Calculated properties

[PBEsol] bare Ir(111), band of the C-H stretch of CH bonded to two C and Pt (2 modes per cell) at the reacting site after the step Pt(MeCp)Me3 → C9H15Pt* + H* (Pt(MeCp)Me3 dissociates at a C-H bond of the ring's methyl), 1.0 nm² cell (remark: such values missed their lab check in r2SCAN+rVV10; the product may have lower forms): mean harmonic wavenumber weighted by IR intensity = 3137 1/cm
[PBE0-D3(BJ)/SMD//B3LYP-D4] wet-etch step in which aqueous OH⁻ and N(CH₃)₄⁺ together break the Si-Ge bond of the SiGe model Si(GeH₃)₃-GeH₃, 3 further explicit waters, etchant at 1 mol/L, its parts already together, associative path (remark: this method missed its lab check): Gibbs free energy of association of the separated reactants into the reactant complex at 25 °C = 24.9 kJ/mol, ΔG_TS1 relative to the sum of the isolated reactants (Si–O bond making, T = 25 °C) = 49.5 kJ/mol, G_rel of the 1st intermediate (adduct, T = 25 °C, referenced to separated reactants) = 37.7 kJ/mol, Gibbs energy of the 2nd intermediate with respect to the infinitely separated reactants at 25 °C (bond ruptured, new group attached to the centre) = 29.7 kJ/mol, ΔG‡ for H transfer via TS3 measured from the separated reactants at 25 °C = 32.5 kJ/mol, free energy of the product complex with respect to the isolated reactants at 25 °C = -27.1 kJ/mol
[G0W0@ωB97X-D3(BJ)//ωB97X-D3(BJ)] gaseous GeH3Et, name: ethylgermane: ionization energy of occupied level 1, counted from the highest, degenerate levels grouped = 10.8 eV, ionization energy of occupied level 2, counted from the highest, degenerate levels grouped = 12.0 eV, ionization energy of occupied level 3, counted from the highest, degenerate levels grouped = 13.0 eV, ionization energy of occupied level 4, counted from the highest, degenerate levels grouped = 13.4 eV, ionization energy of occupied level 5, counted from the highest, degenerate levels grouped = 14.8 eV, ionization energy of occupied level 6, counted from the highest, degenerate levels grouped = 15.6 eV
[PBE0-D3(BJ)/SMD//B3LYP-D4] the aqueous cleavage of the Ga-As bond of Ga(OH)2(H2O)-AsH2 (a cluster model of GaAs) by HF, 6 further explicit waters, etchant at 1 mol/L, a path on which the metal first binds the new group (remark: this method missed its lab check; the change with temperature is unreliable; the metal has fewer neighbors than in many solids, so may react far more easily than its film; the metal may hold too few waters; ωB97M-V's barriers on metals are below measured ones): log10 of the per-bond transition state theory rate in s⁻¹ at 80 °C in 1 M etchant = 2.7
[r2SCAN+rVV10] bare Mo(110), band of the rock of CH2 bonded to C and Zn (one mode per cell) at the reacting site after the step ZnEt2 → ZnEt* + Et*, 1.1 nm² cell (remark: the product may have lower forms): participation of the named motion in the band = 73 %
[r2SCAN with half a core hole] amorphous In-Ga-Zn-O (In:Ga:Zn = 1:3:2), O atom (neighbours Ga at 1.88 Å (which has 4 O), Ga at 1.96 Å (5 O), In at 2.20 Å (5 O), Zn at 2.37 Å (5 O)), defect-free, quenched sample 5, 1 eV broadening, energy scale calibrated to ZnO's measured peak (remark: not checked against measurements; a learned potential made the glass): O K-edge absorption cross section at the 1st of 3 peaks = 1.07 Mb, absolute height of the 2nd of 3 peaks in the oxygen K-edge absorption spectrum = 1.01 Mb, O K-edge XANES peak cross-section (peak 3 of 3) = 0.91 Mb
[r2SCAN+rVV10] ZnSnO₃ in non-crystalline form, reaction Zn-O + H2 → Zn-H + H-O of one molecule with one Zn-O bond, at one 2.07 Å bond picked for a low transition state, with the attacked Zn bonded to 4 O, and the leaving O to 3 Zn and 1 Sn at angles of 97°, 111° and 125° to the bond, before the molecule comes (remark: a learned potential made the glass): net Bader charge of the zinc atom under attack = 1.32 e, Bader charge q(O) of the leaving atom = -1.26 e
[r2SCAN on HSE06 geometries] zircon (ZrSiO₄), F_O-V_Zr complex, charge 0, spin 1/2, about C1 symmetry, nucleus: F with 1 Si at 1.62 Å and 1 Zr at 2.48 Å, part of the defect, 3.17 Å from the atom with the most spin (remark: this charge is never the stable one): Voronoi spin population of the atom = 0.000 electrons
[r2SCAN ΔSCF on r2SCAN+rVV10 geometries] bare monoclinic ZrO2(-111), N atom (in C2H6N; bonded to 2 C, and to Zr of the surface; N-C 1.44 to 1.45 Å, N-surface Zr 2.09 Å) of the adsorbed product of the step Hf(NMe2)3* → Hf(NMe2)2* + NMe2* (earlier: Hf(NMe2)4 dissociates at its bond to NMe2), coverage 0.75 per nm² (remark: its lab check passed, but had no case like this; the product may have lower forms): N 1s core-level binding energy (CLBE, from the surface's pre-adsorption vacuum level, aligned to one measured peak) = 402.06 eV
[PBEsol] a single Sn adatom at a B step (with a triangular microfacet) of Pd(111) (remark: the program warned about an electronic state): nearest-neighbor Pd distance at the step foot = 2.62 Å, Bader charge at the step's foot = 0.68 e, absolute Hirshfeld spin magnetic moment at the base of the step = 0.00 Bohr magnetons
[collision-limit rate theory on PBE0-D3(BJ)//ωB97X-D3(BJ)] exchange reaction Sc(CH₃)Br₂(g) + Al(CH₃)₃(g) → Sc(CH₃)₂Br(g) + Al(CH₃)₂Br(g) (remark: not checked against measurements; no saddle was found, and the real rate may be far lower; the pair may be trapped as a complex): upper bound on log10 k_HPL at 100 °C (k in cm³/molecule/s) = -16.7, upper bound on log10 k_HPL at 200 °C (k in cm³/molecule/s) = -14.9, upper bound on log10 k_HPL at 300 °C (k in cm³/molecule/s) = -13.7, upper bound on log10 k_HPL at 400 °C (k in cm³/molecule/s) = -12.9
[PBEsol] In1 P1 (F-43m), ordered alloy with Al substituting for 1 of 8 In atoms, neutral In7AlP8 cell of symmetry F-43m, in shear on (111) along [11-2], other stresses relaxed: shear force per unit deformed area at 1.4% shear strain = 0.36 GPa, shear force per unit deformed area at 3.5% shear strain = 0.87 GPa, shear force per unit deformed area at 7% shear strain = 1.63 GPa, shear force per unit deformed area at 10.5% shear strain = 2.28 GPa, shear force per unit deformed area at 14% shear strain = 2.82 GPa, shear force per unit deformed area at 17.5% shear strain = 3.26 GPa
[PBEsol on rescaled r2SCAN geometries] Co1 Si1 (P2₁3), one Br atom captured by the Co monovacancy, Br next to 7 Si and 6 Co, including the vacancy's formation, Br taken from Br2 gas, removed Co referred to the pure element (remark: not checked against measurements): solution energy E_sol excluding zero-point energy = 7.55 eV, impurity solution energy after r2SCAN zero-point correction = 7.57 eV
[RPA@PBEsol//r2SCAN+rVV10] initially clean, siloxane-terminated α-quartz SiO₂(0001) with 0.7 O/nm² replaced by Cl (2 Cl per O), reaction O(surface) + 2 HCl(g) → 2 Cl(surface) + H2O(g), 1.44 nm² cell (remark: not checked against measurements; a rebuilt layer, which a real surface needn't reach): mean differential reaction energy over the range from zero to this coverage = 0.21 eV
[rev-vdW-DF2] clean Re(0001), ordered monolayer of the phosphonic acid C6H7O3P (R-PO(OH)2 → RPO3H* + ½ H2, R = phenyl) (remark: this kind of calculation missed its lab check): SAM packing density with the lowest energy per adsorbate (3.81 vs 4.36 vs 5.08) = 5.08 molecules/nm²
[harmonic transition-state theory on optB88-vdW//rev-vdW-DF2] surface reaction Si₂H₆* + Cl* ⟶ SiH₃SiH₂* + HCl* over Si-terminated CoSi₂(111) with 9.0 nm⁻² of preadsorbed Cl, 1.12 nm² cell (remark: the same calculation in rev-vdW-DF2 missed its lab check on clean surfaces' barriers; the surface itself rearranges; the layer rearranges into a higher form than its reference, and a lower one may exist; an adsorbed state may be short-lived; the barrier may be too high, as the path starts above the reactants' lowest state; may include a further rebuilding of the surface): log10 of the backward rate constant in site⁻¹ s⁻¹ at 300 °C and unit coverages = -0.9
[r2SCAN] extra H atom at an interstitial site near the amorphous La₂O₃/amorphous SiO₂ interface, 3.0 Å into the amorphous La2O3 from interface 2, bonded to 1 La + 1 O at charge +1, bonded to 3 La at charge -1 (remark: one site in one model; the H stays a proton, with its electrons on the stack's own atoms; not converged with the cell's size; its depth differs with its charge; the same calculation in HSE06 missed its lab check): effective correlation energy U for defect charge q = 0 = -3.45 eV
[r2SCAN] indium zinc oxide (amorphous, 1 In per 3 Zn), 12 O atoms (those within 4 Å of the defect) at an O vacancy holding one H (charge +1; as H on metal; the missing O was bonded to 4 Zn; nearest metals Zn at 1.9 Å, Zn at 2.0 Å, Zn at 2.1 Å, Zn at 2.7 Å and Zn at 3.4 Å) (remark: not checked against measurements; a learned potential made the glass; without the cell's charged background, about 0.2 eV higher per unit of positive charge): average initial-state O 1s core-level binding energy shift relative to the same atoms in the defect-free structure = 0.21 eV
[HSE06] tetragonal SrTiO₃, point defect Os_Ti, charge +1, spin 3/2, about C1 symmetry, nucleus: O with 1 Os at 1.93 Å, 1 Ti at 2.06 Å and 2 Sr at 2.73 to 2.75 Å, 1.93 Å from the atom with the most spin (remark: some of the distortion may be the host's own): ¹⁷O isotropic hyperfine coupling constant = -3.29 MHz, anisotropic part b of the ¹⁷O hyperfine interaction (A∥ = a_iso + 2b) = 4.63 MHz, C_Q(¹⁷O) = -4.18 MHz, quadrupole asymmetry parameter = 0.01, Voronoi spin population of the atom = 0.167 electrons, s-orbital spin population in the atom's PAW sphere = 0.002 electrons
[r2SCAN] Hf1 O4 Si1 (I4₁/amd), point defect Heᵢ, in the lowest form on its migration path (remark: not checked against measurements): lowest eigenvalue of the elastic dipole tensor in charge state 0 (positive for lattice expansion) = 0.4 eV, second-largest principal component of the elastic dipole tensor for charge state 0 (positive if the defect expands the lattice) = 2.1 eV, largest principal value of the elastic dipole tensor in charge state 0 (positive for lattice expansion) = 6.7 eV
[LAK on r2SCAN geometries] amorphous In-Ga-Zn-O (In:Ga:Zn = 4:1:1), O atom (bonded to 2 In and 1 Ga; 2.47 Å from the defect) at interstitial H (charge +1; as a hydroxyl; nearest metals In at 2.6 Å, In at 2.7 Å, In at 2.7 Å, In at 3.0 Å and In at 3.1 Å) (remark: such values missed their lab check; a learned potential made the glass): electric quadrupole coupling constant C_Q of the O-17 nucleus = 3.26 MHz
[G0W0@ωB97X-D3(BJ)//ωB97X-D3(BJ)] gaseous nPrOH, name: 1-propanol: ionization energy of occupied level 7, counted from the highest, degenerate levels grouped = 16.2 eV, ionization energy of occupied level 8, counted from the highest, degenerate levels grouped = 17.9 eV, ionization energy of occupied level 9, counted from the highest, degenerate levels grouped = 19.7 eV
[PBEsol ΔSCF on r2SCAN+rVV10 geometries] GaAs(110) with one OH on each surface Ga atom and one H on each surface As atom, C atom (in C2H6Al; bonded to 3 H and Al; one of 2 alike) of the adsorbed product of the step O-H* + AlMe3 → O-AlMe2* + CH4, coverage 0.74 per nm² (remark: not checked against measurements; the surface is metastable, as it has a lower form; the product may have lower forms): ΔE_B(C 1s) relative to gaseous Me3Al (reference C bound to 3 H and Al) = -1.95 eV
[rev-vdW-DF2] solid Eu(diglyme)(hfac)3, molecular crystal, space group P21/c, 4 formula units per primitive cell, an ordered model of a disordered crystal: average Eu–O bond length = 2.452 Å, intermolecular d_min(F···H) = 2.39 Å, intermolecular d_min(O···H) = 2.53 Å, intermolecular d_min(F···F) = 2.77 Å
[ωB97X-D3(BJ)] the product complex of the gas-phase ligand exchange Sn(CH3)4 + BH3 → SnH(CH3)3 + BH2CH3, singlet: entropy change from the isolated reactants at 298 K and 1 bar = -124.6 J/(mol K), Sn···B separation in the additional bonding contact between the reactants = 2.50 Å, Mayer bond order for the additional inter-reactant Sn-B bond = 0.29, Sn···H separation in the additional bonding contact between the reactants = 2.26 Å, Mayer bond order for the additional inter-reactant Sn-H bond = 0.17, Hirshfeld charge of the first reactant fragment = 0.22 e
[TASK] vacant O site near the interface of orthorhombic-phase Hf₀.₅Zr₀.₅O₂(100) on amorphous Al₂O₃, 0.8 Å into the orthorhombic Hf0.5Zr0.5O2 from interface 1, at a site bonded to 1 Al + 1 Hf + 1 Zr (remark: one site in one model; the same calculation in HSE06 missed its lab check): effective correlation energy U for defect charge q = +1 = 0.25 eV
[HSE06 on r2SCAN geometries] MgZnO₂ (Pmc21) with 12.5% of the Mg sites occupied by In (2.6×10²¹ cm⁻³), ordered alloy, periodic array of neutral dopants, at the undoped r2SCAN lattice, no spin-orbit coupling (remark: this method missed its lab check): increase in the optical gap ΔE_g,opt (undoped host, rigid bands, equal electron density) = 1.617 eV, rigid-band electron optical effective mass of the undoped host at equal carrier density = 0.575 m_0, unscreened plasma frequency ħω_p (rigid-band model of the undoped host, same electron density) = 2.52 eV
[RPBE//r2SCAN+rVV10] hydroxyl-covered α-Al₂O₃(0001) surface bearing 15.3 bridging OH groups nm⁻², reaction Ru(chd)(CO)3 → Ru(chd)(CO)2* + CO (neutral ligand's displacement; chd = 1,3-cyclohexadiene), 1.37 nm² cell (remark: not checked against measurements; a higher saddle may lie on the way; a lower path may exist; the path ends above the lowest product, and the step's own rise may be far lower; the saddle may be that of another motion): overall kinetic barrier for reaction and desorption (largest cumulative climb between any state and a later one) = 2.67 eV
[transition-state theory on r2SCAN+rVV10] AlN(10-10), with one OH on each top Al and one H on each top N, reaction O-H* + TiCl4 → O-TiCl3* + HCl (first ligand exchange), 0.93 nm² cell (remark: this method missed its lab check on barriers; a higher saddle may lie on the way; other bonds change too): log10 of the rate constant (s⁻¹) for reaction from the adsorbed state at 100 °C = 0.1, log10 of the rate constant (s⁻¹) for reaction from the adsorbed state at 200 °C = 2.7, log10 of the rate constant (s⁻¹) for reaction from the adsorbed state at 300 °C = 4.4, log10 of the rate constant (s⁻¹) for reaction from the adsorbed state at 400 °C = 5.6
[LAK ΔSCF on r2SCAN geometries] amorphous In-Ga oxide (In:Ga = 1:2), Ga atom (with a share of the trapped electrons; neighbours O at 1.86, 2.02 and 2.02 Å; nearest metal In at 2.64 Å; 4.79 Å from the defect) at interstitial H (charge -1; as a hydroxyl; nearest metals Ga at 2.4 Å, Ga at 2.5 Å, Ga at 2.8 Å, In at 2.9 Å and In at 3.2 Å) (remark: not checked against measurements; a learned potential made the glass; metals trap two of the electrons, and in HSE06 such forms are almost never as stable as charge +1; includes a lasting rearrangement of the glass; without the cell's charged background, about 0.2 eV higher per unit of positive charge): Ga 2p XPS binding energy shift vs. the mean over Ga atoms in the defect-free film = -0.08 eV
[r2SCAN+rVV10] hydroxylated monoclinic HfO₂(-111) surface with terminal and bridging OH densities of 2.3 and 2.3 nm⁻², respectively, reaction O-H* + Ni(iPr-amd)2 → O-Ni(iPr-amd)* + HiPr-amd (first ligand exchange; iPr-amd = N,N'-diisopropylacetamidinato), 1.31 nm² cell: r(Ni-O), bond formed, in the product geometry = 1.93 Å
[CCSD(T)//ωB97X-D3(BJ)] gas-phase dissociation CoCp(NH3) → CoCp + NH3 (remark: not checked against measurements; some of this molecule's thresholds have a large triples correction): 0 K bond dissociation energy = 1.42 eV